Within PBEsol, Ti2W2Co2NiPt (Cmmm) is found to have an atomic volume of 13.2 A^3/atom.
Au4In3Sb (I4/mmm) was studied in r²SCAN, where its ρ_calc equals 11.32 g cm⁻³, its mean nearest-neighbour (NN) spacing equals 2.831 Å, its lattice parameter a equals 5.683 Å, its lattice parameter c equals 11.39 Å and its mean distance d_avg of the 6 nearest atoms from the In site equals 2.840 Å.